When IrCoPtAl intermetallic (space group P4mm, no. 99) is calculated with PBEsol, the wavenumber of the lowest-lying optical phonon at the Brillouin zone centre (negative if imaginary) is 82.52 cm^-1.